| crystal | space group | case | method | result |
|---|---|---|---|---|
| PbAl4O7 | C2/c | compare: mixture | RPBE | volume V from the Hammer–Hansen–Nørskov functional (RPBE) 14.05 Å³ per atom; energy of formation E_f at the RPBE level -2.536 eV atom⁻¹ |
| HgW2Se2S2 | P6_3/mmc | - | r²SCAN | ρ 8.73 g/cm³; ΔE vs. competing phases 21 meV/atom; cohesive energy of the solid 4.54 eV atom⁻¹ |
| NiAl3 | Cmcm | (110) facet, no spin | r²SCAN | surface energy σ 1.4 J/m^2 |
| RbGe4BSe10 | I-4 | - | r2SCAN+rVV10 | net magnetic moment μ 0.0 μB per atom |
| LiMgOF | P4/nmm | (001) surface | r²SCAN | VBM depth below vacuum 5.4 eV |
| Co2B | I4/mcm | (100) facet, slab: large | r²SCAN | ΔE_F* (r2SCAN) -1.49 eV |
| Ba2TeO5 | Pnma | - | r²SCAN | shear modulus G 50 GPa; Young's modulus of elasticity 126 GPa |
| CuCo5Au6O12 | P-31m | - | r2SCAN+U | formation enthalpy -0.8 eV atom⁻¹ |